First-principles data

We ran r²SCAN+rVV10 on RbEuS2 in R-3m and found that its optical dielectric constant (real part, 633 nm) is 3.9 and its imaginary part of the dielectric function at 633 nm is 1.8.